When Ti4Fe2Ga5 (space group P2/m) is calculated with r²SCAN, the n(Ti 3d) per atom summed over filled states is 2.9, the Ti 3d-band center vs. EF (occupied states) is -1.87 eV, the n(Fe 3d) per atom summed over filled states is 6.9, the Fe 3d-band center vs. EF (occupied states) is -2.10 eV, the n(Ga 4s) per atom summed over filled states is 1.1 and the Ga 4s-band center vs. EF (occupied states) is -6.64 eV.

We ran r²SCAN on MoNb12Sn3 (space group Pmmm, No. 47) and found that its n(Sn 5p) per atom summed over filled states is 2.8 and its Sn 5p-band center vs. EF (occupied states) is -3.26 eV.

When As3Ba8Cl4P (space group R-3m, No. 166) is calculated with r2SCAN+rVV10, the n(P 3p) per atom summed over filled states is 5.0, the mean energy of the filled phosphorus 3p states measured from the valence band edge is -0.40 eV, the n(Cl 3p) per atom summed over filled states is 5.8 and the mean energy of the filled chlorine 3p states measured from the valence band edge is -4.66 eV.

When AtAuBa2 (space group R-3m, No. 166) is calculated with r2SCAN+rVV10, the n(Ba 5p) per atom summed over filled states is 6.0, the Ba 5p-band center vs. EF (occupied states) is -14.55 eV, the n(Au 5d) per atom summed over filled states is 9.8, the Au 5d-band center vs. EF (occupied states) is -4.88 eV, the n(At 6p) per atom summed over filled states is 5.7 and the At 6p-band center vs. EF (occupied states) is -4.42 eV.

When Ga6RuY2 (space group P-3m1, No. 164) is calculated with r²SCAN, the n(Ga 4p) per atom summed over filled states is 2.1 and the Ga 4p-band center vs. EF (occupied states) is -3.65 eV.

We ran r²SCAN on Ge4Pt4Sc3 (space group Immm, No. 71) and found that its n(Ge 4p) per atom summed over filled states is 3.1 and its Ge 4p-band center vs. EF (occupied states) is -4.02 eV.

We ran r2SCAN+rVV10 on HgGa2Po4 (space group I-4) and found that its n(Po 6p) per atom summed over filled states is 4.3 and its mean energy of the filled polonium 6p states measured from the valence band edge is -2.44 eV.

When La2Pt4SbAs3 (space group P-4m2) is calculated with r²SCAN, the n(As 4p) per atom summed over filled states is 3.5 and the As 4p-band center vs. EF (occupied states) is -4.48 eV.

We ran r²SCAN on Cu5La2Pd5 (space group Pmmm, No. 47) and found that its n(Cu 3d) per atom summed over filled states is 9.7 and its Cu 3d-band center vs. EF (occupied states) is -2.75 eV.

When Bi2K3PuSe6 (space group C2/m, No. 12) is calculated with r2SCAN+rVV10, the n(Pu 5f) per atom summed over filled states is 5.3, the mean energy of the filled plutonium 5f states measured from the valence band edge is -0.55 eV, the n(Se 4p) per atom summed over filled states is 4.8 and the mean energy of the filled selenium 4p states measured from the valence band edge is -2.31 eV.

We ran r²SCAN on Cu3HfTi (space group P4/nmm, No. 129) and found that its n(Hf 5d) per atom summed over filled states is 3.4, its Hf 5d-band center vs. EF (occupied states) is -2.70 eV, its n(Ti 3d) per atom summed over filled states is 2.9, its Ti 3d-band center vs. EF (occupied states) is -1.43 eV, its n(Cu 3d) per atom summed over filled states is 9.7 and its Cu 3d-band center vs. EF (occupied states) is -3.63 eV.

We ran r²SCAN on Lu2Si2O7 (space group P-1) and found that its n(O 2p) per atom summed over filled states is 5.1 and its mean energy of the filled oxygen 2p states measured from the valence band edge is -2.86 eV.

We ran r²SCAN on Ba3Ir2MgO9 (space group P-3m1, No. 164) and found that its n(Ba 5p) per atom summed over filled states is 5.9, its Ba 5p-band center vs. EF (occupied states) is -11.54 eV, its n(Ir 5d) per atom summed over filled states is 6.4, its Ir 5d-band center vs. EF (occupied states) is -4.70 eV, its n(O 2p) per atom summed over filled states is 5.1 and its O 2p-band center vs. EF (occupied states) is -3.61 eV.

When Co10LaSc (space group Pmmm, No. 47) is calculated with r²SCAN, the n(Co 3d) per atom summed over filled states is 7.8 and the Co 3d-band center vs. EF (occupied states) is -2.78 eV.

We ran r2SCAN+U on KCo(SO4)2 (space group P-1) and found that its n(K 3p) per atom summed over filled states is 6.0, its mean energy of the filled potassium 3p states measured from the valence band edge is -10.74 eV, its n(Co 3d) per atom summed over filled states is 6.7, its mean energy of the filled cobalt 3d states measured from the valence band edge is -4.82 eV, its n(S 3p) per atom summed over filled states is 1.2 and its mean energy of the filled sulfur 3p states measured from the valence band edge is -6.04 eV.

When NbTe2 (space group P-6m2, No. 187) is calculated with r2SCAN+rVV10, the n(Nb 4d) per atom summed over filled states is 4.3, the Nb 4d-band center vs. EF (occupied states) is -2.38 eV, the n(Te 5s) per atom summed over filled states is 1.8, the Te 5s-band center vs. EF (occupied states) is -11.18 eV, the n(Te 5p) per atom summed over filled states is 4.2 and the Te 5p-band center vs. EF (occupied states) is -2.82 eV.

We ran r²SCAN on CuGa3Ge2In3 (space group P-62m, No. 189) and found that its n(Cu 3d) per atom summed over filled states is 9.7, its Cu 3d-band center vs. EF (occupied states) is -3.65 eV, its n(In 5s) per atom summed over filled states is 1.3, its In 5s-band center vs. EF (occupied states) is -4.47 eV, its n(In 5p) per atom summed over filled states is 1.6 and its In 5p-band center vs. EF (occupied states) is -4.45 eV.

When C14H16N2S2 (space group P21/c, No. 14) is calculated with r2SCAN+rVV10, the n(C 2p) per atom summed over filled states is 2.8, the mean energy of the filled carbon 2p states measured from the valence band edge is -4.43 eV, the n(H 1s) per atom summed over filled states is 0.7, the mean energy of the filled hydrogen 1s states measured from the valence band edge is -5.26 eV, the n(N 2p) per atom summed over filled states is 3.6 and the mean energy of the filled nitrogen 2p states measured from the valence band edge is -2.52 eV.

When C38H30CuN4O4 (space group P-1, No. 2) is calculated with r2SCAN+rVV10, the n(N 2p) per atom summed over filled states is 3.4, the mean energy of the filled nitrogen 2p states measured from the valence band edge is -4.86 eV, the n(H 1s) per atom summed over filled states is 0.7, the mean energy of the filled hydrogen 1s states measured from the valence band edge is -6.28 eV, the n(Cu 3d) per atom summed over filled states is 9.3 and the mean energy of the filled copper 3d states measured from the valence band edge is -2.56 eV.

We ran r2SCAN+U on Bi3Cu2O14Sb3 (space group C2/m, No. 12) and found that its n(Bi 6s) per atom summed over filled states is 1.9, its mean energy of the filled bismuth 6s states measured from the valence band edge is -8.38 eV, its n(Bi 6p) per atom summed over filled states is 1.2, its mean energy of the filled bismuth 6p states measured from the valence band edge is -3.93 eV, its n(Cu 3d) per atom summed over filled states is 9.2 and its mean energy of the filled copper 3d states measured from the valence band edge is -3.73 eV.

When InPd5Sc6 (space group Immm, No. 71) is calculated with r²SCAN, the n(In 5p) per atom summed over filled states is 2.8 and the In 5p-band center vs. EF (occupied states) is -2.48 eV.

We ran r²SCAN on Ag2La5Pt (space group Pbam, No. 55) and found that its n(La 5d) per atom summed over filled states is 2.2, its La 5d-band center vs. EF (occupied states) is -1.57 eV, its n(La 4f) per atom summed over filled states is 0.1, its La 4f-band center vs. EF (occupied states) is -1.65 eV, its n(Pt 5d) per atom summed over filled states is 8.8 and its Pt 5d-band center vs. EF (occupied states) is -3.78 eV.

When Tl2CeAs2O6 (space group C2/m) is calculated with r2SCAN+rVV10, the n(Ce 4f) per atom summed over filled states is 0.9, the mean energy of the filled cerium 4f states measured from the valence band edge is -2.33 eV, the n(As 4s) per atom summed over filled states is 1.2, the mean energy of the filled arsenic 4s states measured from the valence band edge is -7.69 eV, the n(As 4p) per atom summed over filled states is 1.8 and the mean energy of the filled arsenic 4p states measured from the valence band edge is -4.41 eV.

We ran r²SCAN on Bi6FO8 (space group R-3, No. 148) and found that its n(F 2p) per atom summed over filled states is 5.6 and its F 2p-band center vs. EF (occupied states) is -5.90 eV.

We ran r2SCAN+rVV10 on Bi2CaF12 (space group P-1, No. 2) and found that its n(Bi 6s) per atom summed over filled states is 0.9, its mean energy of the filled bismuth 6s states measured from the valence band edge is -7.48 eV, its n(Bi 6p) per atom summed over filled states is 0.8, its mean energy of the filled bismuth 6p states measured from the valence band edge is -3.04 eV, its n(F 2p) per atom summed over filled states is 5.6 and its mean energy of the filled fluorine 2p states measured from the valence band edge is -1.15 eV.

When K7SrGd2B15O30 (space group R32) is calculated with r²SCAN, the n(K 3p) per atom summed over filled states is 6.0, the mean energy of the filled potassium 3p states measured from the valence band edge is -11.52 eV, the n(Gd 5d) per atom summed over filled states is 1.1, the mean energy of the filled gadolinium 5d states measured from the valence band edge is -2.71 eV, the n(Gd 4f) per atom summed over filled states is 7.1 and the mean energy of the filled gadolinium 4f states measured from the valence band edge is -1.62 eV.

We ran r²SCAN on La3Rh9B2As (space group P-3m1) and found that its n(B 2p) per atom summed over filled states is 2.3, its B 2p-band center vs. EF (occupied states) is -4.37 eV, its n(As 4s) per atom summed over filled states is 1.4, its As 4s-band center vs. EF (occupied states) is -12.80 eV, its n(As 4p) per atom summed over filled states is 3.4 and its As 4p-band center vs. EF (occupied states) is -4.99 eV.

When Cu6La2Y (space group P6/mmm, No. 191) is calculated with r²SCAN, the n(La 5d) per atom summed over filled states is 2.5, the La 5d-band center vs. EF (occupied states) is -2.32 eV, the n(La 4f) per atom summed over filled states is 0.2, the La 4f-band center vs. EF (occupied states) is -1.93 eV, the n(Y 4d) per atom summed over filled states is 2.1 and the Y 4d-band center vs. EF (occupied states) is -2.25 eV.

When NiO10U3 (space group P-1, No. 2) is calculated with r2SCAN+U, the n(O 2p) per atom summed over filled states is 4.5 and the mean energy of the filled oxygen 2p states measured from the valence band edge is -2.62 eV.

When AgCl6Co2Tl (space group C2/c, No. 15) is calculated with r2SCAN+U+rVV10, the n(Tl 6s) per atom summed over filled states is 2.0, the mean energy of the filled thallium 6s states measured from the valence band edge is -3.36 eV, the n(Tl 6p) per atom summed over filled states is 0.8, the n(Ag 4d) per atom summed over filled states is 9.9, the mean energy of the filled silver 4d states measured from the valence band edge is -1.60 eV and the n(Co 3d) per atom summed over filled states is 7.2.

When CeO6RhSr2 (space group P21/c, No. 14) is calculated with r²SCAN, the n(O 2p) per atom summed over filled states is 4.9 and the mean energy of the filled oxygen 2p states measured from the valence band edge is -3.07 eV.

We ran r²SCAN on B6Ba7O18Sc (space group R-3, No. 148) and found that its n(Ba 5p) per atom summed over filled states is 5.9, its Ba 5p-band center vs. EF (occupied states) is -10.49 eV, its n(Sc 3d) per atom summed over filled states is 1.2, its Sc 3d-band center vs. EF (occupied states) is -3.30 eV, its n(B 2p) per atom summed over filled states is 1.1 and its B 2p-band center vs. EF (occupied states) is -3.88 eV.